According to BLYP, the (010) ZrTaC$_{2}$ surface (C2/m) (6.4-Å-thick slab) has a workfunction of 3.04 eV.
According to PBEsol, the (110) Fe$_{4}$NiAl$_{5}$ surface (P4/mmm) (8.1-Å-thick slab) has a workfunction of 4.69 eV.
According to LDA, the (101) surface of Sc3NiZn2 (P4/mmm) (12.3 Å film) has a workfunction of 3.39 eV.
At the HSE06 level, the (001) FeAs$_{4}$ surface (C2/m) (9.3-Å-thick slab) shows a workfunction of 4.94 eV.
According to vdW-DF3-opt1, the (110) ZrPt$_{8}$ surface (I4/mmm) (11.9-Å-thick slab) has a workfunction of 5.65 eV.
At the SCAN+rVV10 level, the (11-20) surface of Ag4Al3 (R-3m) (5.8 Å film) shows a workfunction of 4.26 eV.
At the vdW-DF3-opt1 level, the (010) Ta$_{2}$NbAsP$_{2}$ surface (Amm2) (19.9-Å-thick slab) shows a workfunction of 4.50 eV.
At the HSEsol level, a sheet of Hf$_{2}$TiTe$_{6}$ (remark: doubtful) shows a workfunction of 4.91 eV.
At the HSE06 level, a neutral gallium vacancy defect (next to 1 In, 1 Se and 2 Te) in a sheet of In$_{2}$Ga$_{2}$Se$_{3}$Te (32-atom supercell) (remark: doubtful) shows a workfunction of 6.09 eV.
At the r2SCAN level, the (010) W$_{2}$MoVO$_{8}$ surface (Cmmm) (3.4-Å-thick slab) shows a workfunction of 4.72 eV.
At the HSE06 level, the (11$\bar{2}$0) CoCuSnBi surface (P3m1) (6.1-Å-thick slab) shows a workfunction of 4.30 eV.
According to SG4, the (110) surface of MgHfNiCu (F-43m) (6.6 Å film) has a workfunction of 3.87 eV.
According to r2SCAN+rVV10, the (101) surface of MnAu4Ag (P4/mmm) (12.5 Å film) (remark: not the ground state) has a workfunction of 4.79 eV.
According to PBEsol, the (11-20) surface of InSnSb (P3m1) (8.6 Å film) has a workfunction of 4.27 eV.
At the PBEsol level, the (001) Ta$_{3}$Mo surface (Pmma) (9.2-Å-thick slab) shows a workfunction of 4.88 eV.
According to HSE06, the (101) surface of Nb5W4Al (P4/mmm) (9.5 Å film) has a workfunction of 3.91 eV.
According to HSE06, a phosphorus-for-sulfur substitution (site 3 of 5) in a sheet of Hf$_{2}$Zr$_{2}$S$_{5}$Te$_{3}$ (1 out of 15) has a workfunction of 5.67 eV.
At the r2SCAN level, the (100) Pt$_{4}$CuGa surface (C2/m) (11.0-Å-thick slab) shows a workfunction of 5.58 eV.
According to r2SCAN, the (10-11) surface of AlB2-type TaB2 (P6/mmm) (16.6 Å film) has a workfunction of 4.41 eV. In experiments on TaB2 (P6/mmm), the work function is 4.09 eV (298 K).
According to PBEsol, the (110) NbRhAu surface (I4mm) (11.9-Å-thick slab) has a workfunction of 4.94 eV.
At the PBEsol level, a (10-10) film of AuCu5 (about 12 Å thick ({11-20} on the underlying hexagonal axes), with Ag for the outermost Cu) shows a workfunction of 4.32 eV.
At the MS-PBEl level, the (001) Sr$_{2}$Au surface (Pnnm) (6.7-Å-thick slab) shows a workfunction of 2.61 eV.
According to r2SCAN+SOC, the (001) surface of Rh6Zn5B (Immm) (6.1 Å film) has a workfunction of 4.77 eV.
At the PBEsol level, the (110) Mg$_{3}$TiNi$_{4}$ surface (P4/mmm) (6.3-Å-thick slab) shows a workfunction of 4.15 eV.
According to r2SCAN, the (11-20) surface of Ti2Nb2C3N (R-3m) (7.7 Å film) has a workfunction of 3.61 eV.
According to LDA, the (110) surface of Y3ScAg2 (P4/mmm) (10.0 Å film) has a workfunction of 3.37 eV.
According to r2SCAN, the (100) PtNi$_{2}$ surface (C2/m) (15.4-Å-thick slab) has a workfunction of 4.57 eV.
According to PBEsol, the (10$\bar{1}$0) CuIn surface (P6/mmm) (15.3-Å-thick slab) has a workfunction of 4.39 eV.
At the PBEsol level, a (0001) film of Ir$_{2}$In$_{3}$ (approximately 11 Å thick) shows a workfunction of 4.45 eV.
According to PBEsol, the (110) surface of Fe4PtNi (Pmmm) (6.2 Å film) has a workfunction of 5.01 eV.
According to HSE06, the (110) surface of Ti2MoPd (Fm-3m) (11.0 Å film) has a workfunction of 4.45 eV.
According to HSE06, the (11$\bar{2}$0) Y$_{2}$Cu$_{2}$GeSn surface (P3m1) (8.7-Å-thick slab) has a workfunction of 3.60 eV.